Calculated properties

We ran r²SCAN+rVV10 on an isolated slab with 5 metal-atom layers built from bulk ferroelectric Pca21 Hf₀.₅Zr₀.₅O₂ in the (111) orientation (polar c axis, layer-by-layer Hf/Zr ordering, NH₂⁻ and H⁺ adsorbed on the positive and negative faces respectively, each at 1 per 45 Å²) (remark: not checked against measurements) and found that its surface energy per unit area (mean of both faces, relative to the crystal and free NH3 at 0 K) is 1.31 J/m², its ΔE vs. bulk m-phase (P21/c) and free NH₃ at 0 K is 408.5 meV per cation, its ΔE_bulk of the parent phase relative to the m-phase (P21/c) is 38.7 meV per cation and its NH₃ adsorption energy per pair of charges placed on the faces, relative to the clean slab (negative if exothermic) is -2.022 eV.
We ran r²SCAN on V₂P (divanadium phosphide) (space group Pnma) (r2SCAN cell and atomic positions, with c > a > b) and found that its a-axis ρ₀λ figure of merit in the constant-mean-free-path approximation is 10.4 ×10⁻¹⁶ Ω m², its (ρ₀λ)_b, constant mean free path is 13.3 ×10⁻¹⁶ Ω m², its ρλ along the c axis at constant λ is 13.7 ×10⁻¹⁶ Ω m² and its ρ·λ (constant-MFP model, with ρ taken as 3/Tr σ) is 12.3 ×10⁻¹⁶ Ω m².
We ran transition-state theory on CCSD(T)//PBE0-D3(BJ) on the gas-phase reaction Sc(OEt)3 + NH3 → Sc(NH2)(OEt)2 + EtOH (remark: not checked against measurements; the saddle lies below the separated products; the reactants first form a complex; the barrier from the reactants' complex may be much higher) and found that its log10(k_obs/s⁻¹) under pseudo-first-order conditions, 100 Pa co-reactant, 200 °C is -1.7, its log10(k_obs/s⁻¹) under pseudo-first-order conditions, 100 Pa co-reactant, 300 °C is -0.1 and its log10(k_obs/s⁻¹) under pseudo-first-order conditions, 100 Pa co-reactant, 400 °C is 1.0.
When an O atom (of a hydroxyl; neighbours Ga at 1.92 Å (which has 5 O), Ga at 2.06 Å (5 O); H at 0.979 Å; 0.98 Å from the defect) at interstitial H (charge -1; as a hydroxyl; nearest metals Ga at 2.4 Å, Ga at 2.6 Å, Zn at 2.9 Å, In at 2.9 Å and Zn at 3.0 Å) in am-InGaZnO₄ is calculated with r²SCAN (remark: such values missed their lab check; a learned potential made the glass; it may ionize in a larger cell; metals trap two of the electrons, and in HSE06 such forms are almost never as stable as charge +1; includes a lasting rearrangement of the glass), the ¹⁷O quadrupolar coupling constant C_Q is 7.16 MHz and the asymmetry parameter of the nuclear quadrupole interaction is 0.72.
We ran harmonic transition-state theory on RPBE//rev-vdW-DF2 on the reaction Ta((CH3)3CN)(N(CH3)2)3(NH2)* → Ta((CH3)3CN)(HN(CH3)2)(N(CH3)2)2(NH)* on N-terminated ε-TaN(10-11) and found that its log₁₀ of the forward rate constant kf (s⁻¹) at 200 °C is -1.0, its log₁₀ of the forward rate constant kf (s⁻¹) at 300 °C is 1.3, its log₁₀ of the forward rate constant kf (s⁻¹) at 400 °C is 3.0 and its log10 of the reverse rate constant in s⁻¹ at 300 °C is 1.0.
When B-doped wurtzite GaN with B on 8.33% of cation sites ((0001) film, εxx = εyy = -2%, single SQS cell (Ga₄₄B₄N₄₈), lowest unconstrained switching pathway found, 48 f.u. switched) is calculated with HSE06 on r²SCAN+rVV10 geometries, the calculated E_gap (at the transition state) is 3.28 eV.
When the reaction Si-O + H2O → Si-OH + H-O of one molecule with one Si-O bond in amorphous HfSiO4 (mean over 3 typical bonds) is calculated with rev-vdW-DF2 on r²SCAN+rVV10 geometries (remark: the same calculation in r2SCAN+rVV10 missed its lab check on reaction energies; a learned potential made the glass; the search is unsure in glasses with a metal; at some sites the attacked bond doesn't fully break), the net reaction energy E_rxn (reference: molecule in vacuum and empty glass matrix, negative values favorable) is 0.26 eV.
When the [GeCl₃(OH)₃]²⁻ dianion in the aqueous phase (octahedral, S = 0) is calculated with B3LYP-D4/C-PCM with 12 explicit outer waters, the Ge–Cl bond length (avg.) is 2.440 Å, the ⟨r(Ge–OOH)⟩ is 1.859 Å, the H-bond count with outer waters (solute as donor) is 2 and the number of hydrogen bonds accepted from outer-sphere water molecules is 9.
We ran transition-state theory on r²SCAN+rVV10 on one NH3 molecule in organosilicate glass (SiCOH) with one methyl group to each Si (modelled as Si22C22O33H66) (at one cell's bottleneck, centred 1.79 Å from the nearest atom of the undisturbed glass, closest contact H to H 2.21 Å) (remark: not checked against measurements; the glass is a bond-switching model; what the saddle joins is unconfirmed; the barrier is only a lower bound for its path; a lower path may be missing; uncertain by an order of magnitude or more; a real film may be far more permeable) and found that its log10 P at 25 °C for that cell (dilute-gas permeability P in mol/(m·s·Pa)) is -15.5, its log10 P at 200 °C for that cell (dilute-gas permeability P in mol/(m·s·Pa)) is -15.1 and its log10 P at 400 °C for that cell (dilute-gas permeability P in mol/(m·s·Pa)) is -14.8.
We ran r²SCAN on a nitrogen-on-oxygen antisite defect in sinoite (disilicon dinitride oxide) (q = -1, point group Cs) and found that its average N–Si bond length over 2 bonds to the defect N is 1.618 Å and its net μ_spin is 0 μB.
When an ordered monolayer of the alkyne C8H6 (R-C≡CH → RCC* + ½ H2, R = phenyl) on pristine Cu(111) (3.64 molecules/nm², 1 per cell) is calculated with rev-vdW-DF2 (remark: not checked against measurements), the energy change per molecule on reaction of the gas with the uncoated surface (negative if energy is released) is -1.04 eV, the monolayer formation energy per unit area from the uncoated surface and the gas (negative if favourable) is -3.8 eV/nm² and the bare-surface work function Φ0 is 5.07 eV.
When single Re atom on freestanding 1H-MoS₂ monolayer with two adjacent S column vacancies (four S atoms missing) is calculated with rev-vdW-DF2 on r²SCAN+rVV10 geometries (remark: not checked against measurements; a trap on the path costs more to leave; leaving the opening costs more), the permeation barrier across the sheet, referenced to the landing site is 1.50 eV.
We ran rev-vdW-DF2 on gaseous SnC2H6S, the monomer of Sn3(Me)6S3 (from the crystal with space group P43212, 4 formula units per primitive cell) and found that its permanent electric dipole moment (μ) is 4.84 D.
We ran r²SCAN on a carbon interstitial defect in ZrSi (zirconium monosilicide) (space group Cmcm) and found that its relaxation volume V_rel calculated with a supercell of 192 lattice sites is 7.1 Å^3, its nearest defect atom–Si distance is 2.09 Å and its Bader charge on the C point-defect atom is -2.12 e.
When the aqueous cleavage of the Si-O bond of Si(OSi(OH)3)(OH)2-OSi(OH)3 (a cluster model of SiO2) by HF (3 added explicit waters, c(etchant) = 1 mol/L, along the associative path) is calculated with r²SCAN-D4/SMD//B3LYP-D4 (remark: this method missed its lab check), the relative Gibbs energy of the post-reaction complex (25 °C, separated reactants as zero) is -7.6 kJ/mol.
We ran r²SCAN on an O atom (bonded to 4 In; to 3 In without the defect; 2.61 Å from the defect) at interstitial H (charge -1; as H on metal; nearest metals In at 1.8 Å, Ga at 1.9 Å, In at 2.8 Å, In at 3.0 Å and In at 3.2 Å) in amorphous In-Ga-Zn oxide (In:Ga:Zn = 3:1:1) (remark: such values missed their lab check; a learned potential made the glass; usually not the lowest form at this charge) and found that its ¹⁷O quadrupolar coupling constant C_Q is -1.78 MHz and its asymmetry parameter of the nuclear quadrupole interaction is 0.56.
When the reaction HCl* → Cl* + H* on Rh(111) precovered with 4.0 Cl per nm² (1.01 nm² cell) is calculated with optB88-vdW//rev-vdW-DF2 (remark: not checked against measurements; an adsorbed state may be short-lived), the reaction energy at infinite separation of the adsorbed species is -0.93 eV.
When LiTaO₃ (lithium tantalate) (space group R3c) (LiNbO₃-type, uniaxial tension along [101̄1̄], other stress components relaxed) is calculated with r²SCAN, the lowest normal-mode frequency of a small supercell at tensile strain ε = 7.5% (centre-of-mass translations omitted, negative for an unstable mode) is 2.46 THz.
When IrO₃(a) → IrO₂(a) + O(a) on the Ir(211) facet is calculated with r²SCAN+rVV10//rev-vdW-DF2 (remark: the same calculation in rev-vdW-DF2 missed its lab check), the energy barrier for the surface reaction from the adsorbed initial state is 0.43 eV.
We ran r²SCAN on a freestanding 1.49-nm-thick (0001)-oriented thin film of Ru (ruthenium) (space group P6₃/mmc) (number of atomic layers N = 7) (remark: this method missed its lab check on elements' work functions) and found that its work function Φ is 5.00 eV.
When GaEt3 adsorbed on α-cristobalite SiO2(101) with 2.4 OSiMe3 and 2.4 OH per nm² (molecular adsorption, coverage 0.61 nm⁻²) is calculated with HSE06-D3//r²SCAN+rVV10 (remark: not checked against measurements; distant slab atoms move, so it may depend on the cell's size; one of several forms of this termination), the adsorption energy, defined as E(adsorbate/surface) − E(surface) − E(free adsorbate) is -0.68 eV.
We ran DD-PBE0 on HSE06 geometries on the complex formed by a zinc vacancy and a substitutional copper impurity at the zinc site in ZnO (zinc oxide) (charge -1, spin 1, about Cs symmetry, nucleus: Zn with 4 O at 1.96 to 2.01 Å, 3.28 Å from the atom with the most spin, mean of 2 alike) (remark: the isotropic part lacks core polarization) and found that its ⁶⁷Zn Fermi contact parameter a is -2.44 MHz and its axial component (A∥ − A_iso)/2 of the ⁶⁷Zn hyperfine tensor is -0.24 MHz.
We ran rev-vdW-DF2 on surface-bound NH₃ on the (110) facet of tungsten (surface cell area 1.14 nm²) (remark: at best metastable in rev-vdW-DF2; the program warned about an electronic state) and found that its average adsorption energy per adsorbate at a coverage of 8.8 nm⁻² (negative if bound) is -0.57 eV.
When the gas-phase protolysis Ir(EtCp)(chd) + HCl → Ir(chd)Cl + EtCpH (EtCpH: 1-ethylcyclopentadiene, chd: 1,3-cyclohexadiene) is calculated with ωB97X-D3(BJ), the entropy change of the reaction at 298 K and 1 bar is 57.1 J/(mol K) and the ΔZPVE from reactants to products is 7.8 kJ/mol.